DFT results

formula, case, method, remark, result
a shorted capacitor of wurtzite Al0.75Y0.25N (0001) between Ta-ended TaN(111) electrodes, "8 cation planes thick, ordered alloy with zigzag chains of the rarer cation, rock-salt TaN strained to fit the film, abrupt single-domain model", r2SCAN+rVV10, the same calculation in HSE06 missed its lab check; the electrode is strained by up to 7.8%; an electrode reconstructed, conduction-band offset from the electrode Fermi level (P away from the interface) 1.03 eV; electron barrier height for polarization directed toward the interface 1.42 eV; hole Schottky barrier height with polarization pointing away from the interface 2.26 eV; Φ_p (P pointing toward the interface) 1.87 eV
perovskite KNbO3, "(001) film at -3% biaxial strain, space group P4mm, pseudocubic axes a ≤ b", PBEsol on r2SCAN+rVV10 geometries, not checked against measurements, average potassium Born charge along a 1.15 e; mean Born effective charge Z*_bb of K 1.15 e; mean Born effective charge Z*_cc of K 1.22 e; average niobium Born charge along a 8.80 e; mean Born effective charge Z*_bb of Nb 8.80 e; mean Born effective charge Z*_cc of Nb 5.83 e